MN15 gives a Zn dopant on an Al site (site 1 of 5) in Al5GaP4As2 [P3m1, No. 156] (5% Zn substitution) (remark: doubtful) a total spin magnetic moment of the cell of 0.000 Bohr magnetons and a maximum site-projected spin moment of 0.000 Bohr magnetons.
r2SCAN+rVV10 predicts that Mn substituting for Nb in LiNbO2 [P63/mmc] (1 in 8) has a total spin magnetic moment of the cell of 2 Bohr magnetons and a maximum site-projected spin moment of 3.611 Bohr magnetons.
hybrid DFT (HSE06) predicts that a Zr dopant on an In site in NbInO4 [P2/c, No. 13] (1/4 substitution) (remark: doubtful) has a total spin magnetic moment of the cell of 0.002 Bohr magnetons and a maximum site-projected spin moment of 0.103 Bohr magnetons.
DFT (PBEsol) predicts that Pd substituting for Si in chalcopyrite MgSiAs2 [I-42d] (1 in 16) (remark: doubtful: the moment doesn't fit the electron count, so bands are partly filled on this k-mesh) has a total spin magnetic moment of the cell of 1.5 Bohr magnetons and a maximum site-projected spin moment of 0.274 Bohr magnetons.
DFT (PBEsol) predicts that a neutral vacant Rb site (5-fold site) in RbSO2H [C2/m, No. 12] (40-atom host supercell) (remark: doubtful: the cell isn't fully relaxed) has a total spin magnetic moment of the cell of 0.837 Bohr magnetons and a maximum site-projected spin moment of 0.371 Bohr magnetons.
DFT (r2SCAN) gives a neutral Cu interstitial in RaCuB2O5 [C2] (27-atom cell) (remark: doubtful) a total spin magnetic moment of the cell of 2 Bohr magnetons.
WC gives Zn substituting for Ga in a sheet of In3GaSe3S (1 in 4) a total spin magnetic moment of the cell of 1 Bohr magnetons and a maximum site-projected spin moment of 0.241 Bohr magnetons.
DFT (r2SCAN) predicts that N substituting for C (site 6 of 6) in Si2C3 [Cm] (1 in 30) (remark: doubtful: the cell isn't fully relaxed) has a total spin magnetic moment of the cell of 1 Bohr magnetons and a maximum site-projected spin moment of 0.353 Bohr magnetons.
vdW-DF2 predicts that Pt substituting for Mg (site 2 of 2) in Mg2SiO4 [P-3m1] (25% Pt) has a total spin magnetic moment of the cell of 2 Bohr magnetons and a maximum site-projected spin moment of 1.295 Bohr magnetons.
optB88-vdW gives a Br dopant on a Fe site in FeLa2LiO6 [R-3, No. 148] (1/4 substitution) (remark: not the ground state) a total spin magnetic moment of the cell of 9.002 Bohr magnetons and a maximum site-projected spin moment of 2.254 Bohr magnetons.
r2SCAN+rVV10 predicts that an Al dopant on a Si site in CoCs2SiO4 [Cmc21, No. 36] (1/4 substitution) has a total spin magnetic moment of the cell of 13 Bohr magnetons and a maximum site-projected spin moment of 2.658 Bohr magnetons.
r2SCAN+D3(BJ) gives Mg substituting for Si in SiO2 [P6322] (8.33% Mg) a total spin magnetic moment of the cell of 2 Bohr magnetons and a maximum site-projected spin moment of 0.388 Bohr magnetons.
OFR2 gives a Ni dopant on a Zn site in ZnO [I4cm, No. 108] (1/16 substitution) a total spin magnetic moment of the cell of 2 Bohr magnetons and a maximum site-projected spin moment of 1.571 Bohr magnetons.
vdW-DF2 predicts that a neutral Cd vacancy (site 2 of 5) in Cd5ZnS4Se2 [Cm] (24-atom cell) (remark: doubtful: the moment doesn't fit the electron count, so bands are partly filled on this k-mesh) has a total spin magnetic moment of the cell of 1.282 Bohr magnetons and a maximum site-projected spin moment of 0.195 Bohr magnetons.
r2SCAN+D4 gives an In dopant on a Cd site in BiCdCsBr6 [P312, No. 149] (1/6 substitution) a total spin magnetic moment of the cell of 1 Bohr magnetons and a maximum site-projected spin moment of 0.404 Bohr magnetons.
DFT (r2SCAN) predicts that a Ta dopant on a Po site in Cs2PoI6 [Fm-3m, No. 225] (1/4 substitution) has a total spin magnetic moment of the cell of 0.980 Bohr magnetons and a maximum site-projected spin moment of 0.756 Bohr magnetons.
DFT (PBEsol) predicts that neutral interstitial H in AlCo5MoTa [Amm2, No. 38] (32-atom host supercell) has a total spin magnetic moment of the cell of 0.064 Bohr magnetons and a maximum site-projected spin moment of 0.086 Bohr magnetons.
hybrid DFT (HSE06) gives a neutral vacant Ag site in NiAg2Sr2O2Se2 [I4/mmm, No. 139] (36-atom host supercell) (remark: doubtful: the run may have ended in a false, metastable or unconverged electronic or spin state) a total spin magnetic moment of the cell of 2.085 Bohr magnetons and a maximum site-projected spin moment of 1.667 Bohr magnetons.
r2SCAN+rVV10 gives a neutral vacant Ag site in AgGeAsO5 [C2/c, No. 15] (32-atom host supercell) a total spin magnetic moment of the cell of 1 Bohr magnetons and a maximum site-projected spin moment of 0.198 Bohr magnetons.
DFT (r2SCAN) predicts that neutral antisite Zn on the Sb sublattice in Zn2TlCsSb2 [P-3m1, No. 164] (24-atom host supercell) (remark: doubtful: the moment doesn't fit the electron count, so bands are partly filled on this k-mesh) has a total spin magnetic moment of the cell of 0.889 Bohr magnetons and a maximum site-projected spin moment of 0.089 Bohr magnetons.
BEEF-vdW predicts that an Ir dopant on a Fe site in L12 Pd3Fe [Pm-3m, No. 221] (1/8 substitution) (remark: doubtful) has a total spin magnetic moment of the cell of 31 Bohr magnetons.
DFT (PBEsol) predicts that a S dopant on a Cl site in Cu2Te2O5Cl2 [P-4, No. 81] (1/8 substitution) (remark: not the ground state) has a total spin magnetic moment of the cell of 7 Bohr magnetons and a maximum site-projected spin moment of 0.580 Bohr magnetons.
WC predicts that a neutral vacant Mn site in MnAg2GeS4 [I-4, No. 82] (32-atom host supercell) has a total spin magnetic moment of the cell of 3.08 Bohr magnetons and a maximum site-projected spin moment of 4.322 Bohr magnetons.
DFT (PBEsol) gives Ir substituting for Pt in L12 MnPt3 [Pm-3m] (1 in 24) (remark: doubtful) a total spin magnetic moment of the cell of 32.8 Bohr magnetons.